Calculated properties

Q: What does GGA-PBEsol give for smithsonite (ZnCO₃) (space group R3̄c)?
A: The effective mass of electrons is 0.67 m0.